Relaxed structures from a DFT study of Pt(CH3)2(CO)2 adsorbed on Si-terminated PtSi(011) (axes b < a < c) precovered with 17.7 Pt per nm²

They can include metastable forms and reference structures, such as a clean host or a free molecule. Learned potentials proposed many of the starting structures, and made any amorphous part.

A slab (C4H6O2Pt77Si48), relaxed in rev-vdW-DF2 with the first 48 atoms held:
137
Lattice="13.2958 0 0 -5.9615 11.8844 0 0 0 27.5" pbc="T T F"
Si 6.135 1.099 6
Si 12.101 1.52 6
Si 1.321 4.07 6
Si 7.286 4.491 6
Si -3.494 7.041 6
Si 2.472 7.462 6
Si 4.988 10.012 6
Si -2.342 10.433 6
Pt 3.877 0.831 6.859
Pt 8.06 2.352 6.859
Pt -0.938 3.802 6.859
Pt 3.245 5.323 6.859
Pt 7.544 6.773 6.859
Pt -1.569 8.294 6.859
Pt 2.729 9.744 6.859
Pt 6.912 11.265 6.859
Pt 10.164 0.376 7.21
Pt 1.167 1.826 7.21
Pt 5.35 3.347 7.21
Pt 9.648 4.797 7.21
Pt 0.535 6.318 7.21
Pt 4.834 7.768 7.21
Pt -4.279 9.289 7.21
Pt 0.019 10.739 7.21
Si 7.906 0.108 8.069
Si 10.422 2.658 8.069
Si 3.091 3.079 8.069
Si 5.607 5.629 8.069
Si -1.723 6.051 8.069
Si 0.793 8.601 8.069
Si 6.758 9.022 8.069
Si -4.021 11.572 8.069
Si 4.608 0.151 9.099
Si 7.124 2.701 9.099
Si -0.206 3.122 9.099
Si 2.31 5.672 9.099
Si 8.275 6.093 9.099
Si -2.505 8.643 9.099
Si 3.461 9.065 9.099
Si 5.977 11.615 9.099
Pt 0.567 0.984 9.958
Pt 4.866 2.433 9.958
Pt 9.049 3.955 9.958
Pt 0.051 5.405 9.958
Pt 4.234 6.926 9.958
Pt 8.533 8.376 9.958
Pt -0.58 9.897 9.958
Pt 3.719 11.347 9.958
Pt 11.155 1.96 10.226
Pt 2.161 3.427 10.238
Pt 5.825 9.378 10.222
Pt 6.941 0.449 10.254
Pt 6.344 4.936 10.274
Pt -2.685 6.399 10.259
Pt 1.524 7.914 10.261
Pt -3.279 10.888 10.305
Si 8.87 1.693 11.114
Si -1.938 4.262 11.083
Si 6.604 7.21 11.144
Si -0.764 7.653 11.134
Si 1.731 10.207 11.13
Si 2.924 1.271 11.204
Si 4.117 4.619 11.195
Si 7.777 10.573 11.182
Si 0.809 4.673 12.224
Si 9.212 7.619 12.239
Si 4.444 10.597 12.238
Si -0.432 1.221 12.294
Si 5.503 1.659 12.262
Si 8.066 4.226 12.27
Si 3.185 7.126 12.328
Si -1.617 10.208 12.296
Pt 5.161 8.348 12.727
Pt 10.481 1.088 12.844
Pt 1.524 2.457 12.807
Pt 0.822 7.021 12.892
Pt 10.05 5.43 13.001
Pt 0.389 11.372 12.98
Pt 5.743 3.943 13.072
Pt -3.944 9.895 13.111
Pt -1.174 3.512 13.154
Pt 2.487 9.463 13.248
Pt 6.725 10.921 13.244
Pt 7.825 1.959 13.26
Pt 3.11 4.926 13.302
Pt 7.326 6.437 13.302
Pt -1.826 7.942 13.275
Pt 3.594 0.523 13.399
Si 9.813 3.225 14.209
Si 0.166 9.183 14.232
Si -0.946 5.768 14.291
Si 2.7 11.717 14.351
Si 4.324 2.57 14.636
Si 8.02 8.425 14.63
Si 5.444 5.859 14.713
Pt -0.064 1.44 14.872
Pt 3.624 7.371 14.873
Si -4.273 11.623 14.872
Pt 5.817 9.162 15.218
Pt 1.451 5.796 15.322
Pt 5.034 11.748 15.287
Pt 2.134 3.227 15.363
Pt 6.321 1.746 15.687
Pt -3.291 7.682 15.824
Pt -0.392 3.998 15.898
Pt 10.41 5.048 15.93
Pt 0.825 10.989 15.91
Pt 7.946 5.986 16.036
Pt 4.329 0.023 16.139
Pt 10.883 2.35 16.111
Pt 8.399 3.354 16.12
Pt 1.267 8.263 16.183
Pt -1.18 9.278 16.186
Pt 3.362 9.889 16.233
Pt 5.929 4.296 16.397
Pt -0.833 6.658 16.441
Pt 8.782 0.754 16.507
Pt -3.567 10.192 16.633
Pt 7.254 11.104 16.551
Pt 1.919 0.997 16.864
Pt 5.571 6.945 16.869
Pt 4.068 2.538 17.042
Pt 3.443 5.18 16.994
Pt 7.717 8.506 17.005
Pt 3.256 7.739 18.213
C 3.897 9.696 18.157
C 2.56 5.816 18.629
O 4.346 10.451 18.939
H 1.168 9.224 18.968
O 1.971 5.304 19.508
C 1.795 8.532 19.545
H 5.185 6.713 19.716
H 1.209 7.689 19.925
C 4.398 7.436 19.97
H 4.822 8.403 20.258
H 2.305 9.059 20.359
H 3.744 7.036 20.752

A slab (C4H6O2Pt77Si48), relaxed in rev-vdW-DF2 with the first 48 atoms held:
137
Lattice="13.2958 0 0 -5.9615 11.8844 0 0 0 27.5" pbc="T T F"
Si 6.135 1.099 6
Si 12.101 1.52 6
Si 1.321 4.07 6
Si 7.286 4.491 6
Si -3.494 7.041 6
Si 2.472 7.462 6
Si 4.988 10.012 6
Si -2.342 10.433 6
Pt 3.877 0.831 6.859
Pt 8.06 2.352 6.859
Pt -0.938 3.802 6.859
Pt 3.245 5.323 6.859
Pt 7.544 6.773 6.859
Pt -1.569 8.294 6.859
Pt 2.729 9.744 6.859
Pt 6.912 11.265 6.859
Pt 10.164 0.376 7.21
Pt 1.167 1.826 7.21
Pt 5.35 3.347 7.21
Pt 9.648 4.797 7.21
Pt 0.535 6.318 7.21
Pt 4.834 7.768 7.21
Pt -4.279 9.289 7.21
Pt 0.019 10.739 7.21
Si 7.906 0.108 8.069
Si 10.422 2.658 8.069
Si 3.091 3.079 8.069
Si 5.607 5.629 8.069
Si -1.723 6.051 8.069
Si 0.793 8.601 8.069
Si 6.758 9.022 8.069
Si -4.021 11.572 8.069
Si 4.608 0.151 9.099
Si 7.124 2.701 9.099
Si -0.206 3.122 9.099
Si 2.31 5.672 9.099
Si 8.275 6.093 9.099
Si -2.505 8.643 9.099
Si 3.461 9.065 9.099
Si 5.977 11.615 9.099
Pt 0.567 0.984 9.958
Pt 4.866 2.433 9.958
Pt 9.049 3.955 9.958
Pt 0.051 5.405 9.958
Pt 4.234 6.926 9.958
Pt 8.533 8.376 9.958
Pt -0.58 9.897 9.958
Pt 3.719 11.347 9.958
Pt 2.155 3.435 10.217
Pt 1.52 7.907 10.231
Pt 5.822 9.371 10.221
Pt 6.941 0.453 10.256
Pt 11.158 1.977 10.261
Pt 6.353 4.939 10.29
Pt -2.683 6.389 10.258
Pt -3.28 10.886 10.302
Si 8.872 1.696 11.124
Si -1.916 4.263 11.14
Si -0.775 7.658 11.122
Si 1.725 10.2 11.095
Si 2.923 1.273 11.185
Si 4.12 4.617 11.159
Si 6.594 7.212 11.177
Si 7.776 10.568 11.174
Si 9.168 7.585 12.24
Si 4.453 10.61 12.223
Si -0.455 1.229 12.312
Si 5.495 1.636 12.251
Si 8.029 4.223 12.276
Si 0.802 4.713 12.272
Si 3.2 7.13 12.301
Si -1.616 10.185 12.294
Pt 1.51 2.454 12.754
Pt 5.167 8.371 12.754
Pt 10.471 1.095 12.889
Pt 0.835 7.113 12.861
Pt 10.015 5.411 12.964
Pt 0.386 11.355 12.981
Pt 5.718 3.897 13.092
Pt -3.951 9.863 13.108
Pt 3.119 4.919 13.244
Pt 2.487 9.488 13.19
Pt 6.731 10.913 13.236
Pt 7.812 1.961 13.268
Pt -1.154 3.55 13.282
Pt 7.26 6.407 13.349
Pt -1.846 7.933 13.27
Pt 3.59 0.476 13.369
Si 9.796 3.216 14.23
Si -0.942 5.84 14.281
Si 0.17 9.214 14.256
Si 2.68 11.725 14.328
Si 8.011 8.373 14.623
Si 4.397 2.435 14.668
Si 5.319 5.699 14.767
Pt 3.616 7.389 14.838
Pt -0.003 1.472 14.88
Si -4.265 11.599 14.854
Pt 1.382 5.745 15.17
Pt 2.219 3.181 15.252
Pt 5.833 9.168 15.282
Pt 5.132 11.753 15.322
Pt 6.402 1.733 15.794
Pt 10.501 5.032 15.847
Pt -3.243 7.704 15.768
Pt 3.328 9.942 15.892
Pt 0.854 10.983 15.977
Pt 4.378 0.039 16.149
Pt 10.96 2.34 16.118
Pt 8.05 5.973 16.099
Pt 8.497 3.338 16.205
Pt -1.115 9.272 16.232
Pt -0.232 3.9 16.319
Pt 1.375 8.223 16.318
Pt 8.86 0.726 16.479
Pt 6.081 4.27 16.496
Pt -0.844 6.66 16.482
Pt 3.595 5.175 16.627
Pt -3.5 10.197 16.622
Pt 7.331 11.096 16.557
Pt 1.979 1 16.843
Pt 5.639 6.931 16.785
Pt 7.78 8.503 17
Pt 4.119 2.57 17.053
Pt 1.239 5.876 18.085
C 0.42 3.988 18.21
C 2.027 7.804 18.213
O 2.548 8.449 19.04
O 0.283 3.203 19.079
H 3.59 5.279 19.209
H -1.054 6.412 19.318
C 2.581 5.362 19.645
C -0.033 6.352 19.72
H 2.268 4.406 20.077
H 0.281 7.312 20.14
H 2.568 6.163 20.393
H 0.041 5.552 20.464

A slab (C4H6O2Pt77Si48), relaxed in rev-vdW-DF2 with the first 48 atoms held:
137
Lattice="13.2958 0 0 -5.9615 11.8844 0 0 0 27.5" pbc="T T F"
Si 6.135 1.099 6
Si 12.101 1.52 6
Si 1.321 4.07 6
Si 7.286 4.491 6
Si -3.494 7.041 6
Si 2.472 7.462 6
Si 4.988 10.012 6
Si -2.342 10.433 6
Pt 3.877 0.831 6.859
Pt 8.06 2.352 6.859
Pt -0.938 3.802 6.859
Pt 3.245 5.323 6.859
Pt 7.544 6.773 6.859
Pt -1.569 8.294 6.859
Pt 2.729 9.744 6.859
Pt 6.912 11.265 6.859
Pt 10.164 0.376 7.21
Pt 1.167 1.826 7.21
Pt 5.35 3.347 7.21
Pt 9.648 4.797 7.21
Pt 0.535 6.318 7.21
Pt 4.834 7.768 7.21
Pt -4.279 9.289 7.21
Pt 0.019 10.739 7.21
Si 7.906 0.108 8.069
Si 10.422 2.658 8.069
Si 3.091 3.079 8.069
Si 5.607 5.629 8.069
Si -1.723 6.051 8.069
Si 0.793 8.601 8.069
Si 6.758 9.022 8.069
Si -4.021 11.572 8.069
Si 4.608 0.151 9.099
Si 7.124 2.701 9.099
Si -0.206 3.122 9.099
Si 2.31 5.672 9.099
Si 8.275 6.093 9.099
Si -2.505 8.643 9.099
Si 3.461 9.065 9.099
Si 5.977 11.615 9.099
Pt 0.567 0.984 9.958
Pt 4.866 2.433 9.958
Pt 9.049 3.955 9.958
Pt 0.051 5.405 9.958
Pt 4.234 6.926 9.958
Pt 8.533 8.376 9.958
Pt -0.58 9.897 9.958
Pt 3.719 11.347 9.958
Pt 2.161 3.427 10.236
Pt 1.52 7.897 10.232
Pt 5.825 9.378 10.222
Pt 6.936 0.456 10.254
Pt 11.161 1.978 10.26
Pt 6.345 4.94 10.267
Pt -2.679 6.388 10.258
Pt -3.279 10.891 10.302
Si 8.876 1.691 11.121
Si -1.921 4.264 11.146
Si 6.607 7.212 11.142
Si -0.769 7.654 11.129
Si 1.716 10.203 11.07
Si 2.925 1.272 11.215
Si 4.117 4.616 11.186
Si 7.774 10.581 11.179
Si 9.215 7.622 12.232
Si 4.45 10.6 12.217
Si -0.439 1.237 12.32
Si 5.498 1.674 12.28
Si 8.081 4.234 12.265
Si 0.798 4.673 12.25
Si 3.192 7.101 12.299
Si -1.62 10.222 12.295
Pt 5.159 8.344 12.728
Pt 1.522 2.463 12.811
Pt 10.479 1.088 12.884
Pt 0.835 7.039 12.863
Pt 5.771 3.958 13.04
Pt 10.046 5.438 12.985
Pt 0.385 11.387 12.995
Pt 2.465 9.464 13.139
Pt -3.943 9.907 13.094
Pt 6.709 10.917 13.24
Pt 7.821 1.973 13.255
Pt -1.164 3.537 13.294
Pt 3.127 4.898 13.309
Pt 7.318 6.448 13.303
Pt -1.82 7.944 13.272
Pt 3.608 0.538 13.416
Si 9.801 3.216 14.238
Si 0.165 9.18 14.23
Si -0.916 5.802 14.311
Si 2.673 11.694 14.275
Si 5.364 5.885 14.623
Si 7.995 8.453 14.603
Si 4.367 2.644 14.683
Pt 3.542 7.363 14.819
Si -4.282 11.644 14.839
Pt -0.076 1.453 14.903
Pt 2.171 3.167 15.34
Pt 1.397 5.728 15.293
Pt 5.769 9.143 15.251
Pt 5.057 11.734 15.329
Pt -3.324 7.626 15.733
Pt 6.279 1.677 15.77
Pt 10.399 5.003 15.87
Pt 3.25 9.915 15.885
Pt 7.918 5.921 16.037
Pt 0.76 10.942 15.952
Pt 8.356 3.308 16.116
Pt 1.26 8.232 16.1
Pt -1.673 11.854 16.146
Pt 10.863 2.312 16.153
Pt -1.211 9.223 16.188
Pt -0.351 3.919 16.322
Pt 5.828 4.249 16.254
Pt 8.748 0.7 16.423
Pt -0.858 6.634 16.472
Pt 7.254 11.049 16.538
Pt -3.598 10.122 16.558
Pt 5.522 6.891 16.774
Pt 1.913 0.899 16.907
Pt 7.69 8.438 16.975
Pt 4.059 2.481 17.164
Pt 3.43 5.171 17.156
Pt 1.653 3.223 18.266
C -0.1 4.22 18.302
C 2.574 6.295 18.355
H -0.311 1.504 18.885
O -0.752 4.727 19.144
O 2.146 6.959 19.197
C 0.557 1.855 19.456
H 1.218 1.019 19.714
H 3.528 4.086 19.946
C 2.584 3.556 20.12
H 0.232 2.379 20.363
H 2.777 2.594 20.608
H 1.898 4.164 20.723

A slab (C4H6O2Pt77Si48), relaxed in rev-vdW-DF2 with the first 48 atoms held:
137
Lattice="13.2958 0 0 -5.9615 11.8844 0 0 0 27.5" pbc="T T F"
Si 6.135 1.099 6
Si 12.101 1.52 6
Si 1.321 4.07 6
Si 7.286 4.491 6
Si -3.494 7.041 6
Si 2.472 7.462 6
Si 4.988 10.012 6
Si -2.342 10.433 6
Pt 3.877 0.831 6.859
Pt 8.06 2.352 6.859
Pt -0.938 3.802 6.859
Pt 3.245 5.323 6.859
Pt 7.544 6.773 6.859
Pt -1.569 8.294 6.859
Pt 2.729 9.744 6.859
Pt 6.912 11.265 6.859
Pt 10.164 0.376 7.21
Pt 1.167 1.826 7.21
Pt 5.35 3.347 7.21
Pt 9.648 4.797 7.21
Pt 0.535 6.318 7.21
Pt 4.834 7.768 7.21
Pt -4.279 9.289 7.21
Pt 0.019 10.739 7.21
Si 7.906 0.108 8.069
Si 10.422 2.658 8.069
Si 3.091 3.079 8.069
Si 5.607 5.629 8.069
Si -1.723 6.051 8.069
Si 0.793 8.601 8.069
Si 6.758 9.022 8.069
Si -4.021 11.572 8.069
Si 4.608 0.151 9.099
Si 7.124 2.701 9.099
Si -0.206 3.122 9.099
Si 2.31 5.672 9.099
Si 8.275 6.093 9.099
Si -2.505 8.643 9.099
Si 3.461 9.065 9.099
Si 5.977 11.615 9.099
Pt 0.567 0.984 9.958
Pt 4.866 2.433 9.958
Pt 9.049 3.955 9.958
Pt 0.051 5.405 9.958
Pt 4.234 6.926 9.958
Pt 8.533 8.376 9.958
Pt -0.58 9.897 9.958
Pt 3.719 11.347 9.958
Pt 11.154 1.962 10.223
Pt 2.157 3.428 10.223
Pt 5.826 9.379 10.217
Pt 6.946 0.447 10.256
Pt 6.345 4.939 10.297
Pt -2.689 6.398 10.259
Pt 1.532 7.92 10.272
Pt -3.279 10.884 10.3
Si 8.86 1.708 11.117
Si -1.946 4.261 11.079
Si -0.75 7.64 11.126
Si 2.925 1.271 11.184
Si 4.114 4.619 11.185
Si 6.588 7.215 11.169
Si 1.739 10.207 11.162
Si 7.784 10.563 11.18
Si 0.788 4.68 12.213
Si 4.446 10.624 12.243
Si -0.439 1.211 12.299
Si 5.498 1.645 12.257
Si 8.005 4.227 12.284
Si 3.21 7.182 12.308
Si 9.16 7.584 12.25
Si -1.605 10.175 12.294
Pt 10.477 1.113 12.833
Pt 1.523 2.449 12.772
Pt 5.184 8.402 12.751
Pt 0.839 7.047 12.919
Pt 10.015 5.409 12.982
Pt 0.389 11.344 12.982
Pt 5.667 3.924 13.125
Pt -3.938 9.851 13.117
Pt -1.177 3.525 13.151
Pt 3.042 4.982 13.227
Pt -1.834 7.91 13.248
Pt 7.809 1.958 13.27
Pt 7.252 6.414 13.337
Pt 2.51 9.5 13.319
Pt 6.754 10.907 13.251
Pt 3.588 0.476 13.36
Si 9.795 3.231 14.213
Si 0.177 9.17 14.24
Si -0.97 5.774 14.277
Si 2.727 11.761 14.392
Si 8.002 8.377 14.646
Si 4.352 2.438 14.66
Pt 3.673 7.399 14.828
Si -4.282 11.607 14.841
Pt -0.018 1.468 14.853
Si 5.397 5.696 14.888
Pt 5.07 11.764 15.248
Pt 2.186 3.265 15.304
Pt 1.471 5.847 15.342
Pt 5.85 9.173 15.261
Pt 6.41 1.793 15.739
Pt -3.246 7.748 15.764
Pt -0.337 4.035 15.884
Pt 10.464 5.093 15.926
Pt 0.894 11.042 15.917
Pt 4.396 0.083 16.12
Pt 10.955 2.375 16.084
Pt 8.019 6.034 16.067
Pt 8.508 3.382 16.209
Pt -1.138 9.333 16.157
Pt 1.34 8.318 16.323
Pt 3.46 9.935 16.334
Pt -0.814 6.699 16.412
Pt 8.864 0.787 16.561
Pt 6.132 4.28 16.636
Pt 3.659 5.213 16.616
Pt -3.509 10.255 16.627
Pt 7.295 11.147 16.554
Pt 1.982 1.041 16.807
Pt 5.665 6.974 16.909
Pt 4.126 2.605 17.036
Pt 7.792 8.566 17.032
Pt 3.365 7.75 18.252
C 1.361 8.291 18.343
C 3.926 9.8 18.253
H 1.783 5.668 18.896
O 4.286 10.506 19.115
O 0.612 8.513 19.216
C 2.669 6.098 19.382
H 5.814 8.221 19.393
H 3.453 5.342 19.5
C 4.965 7.572 19.645
H 5.293 6.535 19.771
H 2.391 6.505 20.364
H 4.509 7.939 20.576

A slab (C4H6O2Pt77Si48), relaxed in rev-vdW-DF2 with the first 48 atoms held:
137
Lattice="13.2958 0 0 -5.9615 11.8844 0 0 0 27.5" pbc="T T F"
Si 6.135 1.099 6
Si 12.101 1.52 6
Si 1.321 4.07 6
Si 7.286 4.491 6
Si -3.494 7.041 6
Si 2.472 7.462 6
Si 4.988 10.012 6
Si -2.342 10.433 6
Pt 3.877 0.831 6.859
Pt 8.06 2.352 6.859
Pt -0.938 3.802 6.859
Pt 3.245 5.323 6.859
Pt 7.544 6.773 6.859
Pt -1.569 8.294 6.859
Pt 2.729 9.744 6.859
Pt 6.912 11.265 6.859
Pt 10.164 0.376 7.21
Pt 1.167 1.826 7.21
Pt 5.35 3.347 7.21
Pt 9.648 4.797 7.21
Pt 0.535 6.318 7.21
Pt 4.834 7.768 7.21
Pt -4.279 9.289 7.21
Pt 0.019 10.739 7.21
Si 7.906 0.108 8.069
Si 10.422 2.658 8.069
Si 3.091 3.079 8.069
Si 5.607 5.629 8.069
Si -1.723 6.051 8.069
Si 0.793 8.601 8.069
Si 6.758 9.022 8.069
Si -4.021 11.572 8.069
Si 4.608 0.151 9.099
Si 7.124 2.701 9.099
Si -0.206 3.122 9.099
Si 2.31 5.672 9.099
Si 8.275 6.093 9.099
Si -2.505 8.643 9.099
Si 3.461 9.065 9.099
Si 5.977 11.615 9.099
Pt 0.567 0.984 9.958
Pt 4.866 2.433 9.958
Pt 9.049 3.955 9.958
Pt 0.051 5.405 9.958
Pt 4.234 6.926 9.958
Pt 8.533 8.376 9.958
Pt -0.58 9.897 9.958
Pt 3.719 11.347 9.958
Pt 11.149 1.951 10.235
Pt 2.161 3.435 10.232
Pt 5.831 9.368 10.238
Pt 6.945 0.456 10.256
Pt 6.345 4.947 10.307
Pt -2.687 6.399 10.258
Pt 1.527 7.904 10.252
Pt -3.285 10.885 10.275
Si 2.925 1.276 11.145
Si 8.867 1.707 11.127
Si -1.946 4.256 11.077
Si -0.752 7.634 11.129
Si 1.732 10.206 11.103
Si 4.11 4.633 11.203
Si 6.587 7.214 11.203
Si 7.778 10.576 11.186
Si 5.545 1.693 12.239
Si 0.782 4.648 12.21
Si 4.471 10.585 12.228
Si -0.447 1.184 12.328
Si 8.014 4.274 12.288
Si 3.244 7.172 12.314
Si 9.18 7.612 12.261
Si -1.568 10.198 12.259
Pt 1.516 2.425 12.768
Pt 5.22 8.392 12.828
Pt 10.459 1.046 12.871
Pt 0.83 6.997 12.9
Pt 10.041 5.443 12.985
Pt 0.43 11.391 12.981
Pt -1.192 3.474 13.136
Pt 5.679 3.966 13.131
Pt -3.891 9.91 13.065
Pt 2.489 9.429 13.191
Pt 3.648 0.516 13.293
Pt 7.823 2.008 13.269
Pt 3.028 4.991 13.254
Pt -1.81 7.943 13.262
Pt 6.764 10.886 13.283
Pt 7.287 6.45 13.384
Si 9.793 3.253 14.21
Si 0.17 9.196 14.196
Si -0.989 5.758 14.26
Si 2.738 11.713 14.307
Si 4.337 2.491 14.627
Si 8.079 8.491 14.607
Si -4.092 11.718 14.83
Pt 0.048 1.353 14.883
Si 5.432 5.68 14.924
Pt 3.652 7.378 14.875
Pt 2.143 3.226 15.305
Pt 5.138 11.74 15.337
Pt 1.436 5.84 15.397
Pt 5.975 9.168 15.35
Pt 6.347 1.757 15.767
Pt -0.389 4.022 15.839
Pt 10.398 5.083 15.914
Pt -3.388 7.729 15.9
Pt 0.797 11.012 15.875
Pt 4.268 0.072 16.035
Pt 10.932 2.348 16.05
Pt 3.32 9.911 15.961
Pt 1.24 8.326 16.096
Pt -1.241 9.322 16.122
Pt 8.462 3.342 16.197
Pt 7.951 5.996 16.171
Pt -0.873 6.713 16.389
Pt 8.826 0.729 16.453
Pt 3.642 5.151 16.554
Pt -3.655 10.248 16.589
Pt 6.092 4.231 16.703
Pt 5.576 6.953 16.932
Pt 4.079 2.561 17.027
Pt 7.139 11.132 16.953
Pt 1.904 1.078 17.061
Pt 7.766 8.473 17.435
Pt 5.08 9.506 18.018
C 0.384 0.569 18.295
H 10.849 0.06 18.947
H 3.78 7.378 18.916
H 2.668 8.794 18.89
C 6.665 8.843 19.079
C 3.673 8.445 19.164
O 0.083 0.943 19.369
H 3.403 11.038 19.423
C 4.497 11.008 19.361
H 3.872 8.613 20.228
O 6.923 8.694 20.219
H 4.941 10.8 20.342
